Computed values

compound & system & method & remark & O 1s binding energy shift in the initial-state approximation, relative to the O mean in the pristine film [eV] & O 1s binding energy shift in the initial-state approximation, relative to the same atom without the defect [eV] \\
\hline
low-density a-InGaZnO₄ model with ρ = 5.24 g·cm⁻³ & O atom (bonded to 2 In and 1 Zn; 2.73 Å from the defect) at an O vacancy holding one H (charge +1; as H on metal; the missing O was bonded to 1 In and 2 Zn; nearest metals In at 1.9 Å, Zn at 2.2 Å, Zn at 2.3 Å, Zn at 3.3 Å and In at 4.1 Å) & r2SCAN & not checked against measurements; a learned potential made the glass; includes a lasting rearrangement of the glass; without the cell's charged background, about 0.2 eV higher per unit of positive charge; with the core hole its sign may differ & -0.41 & 0.00 \\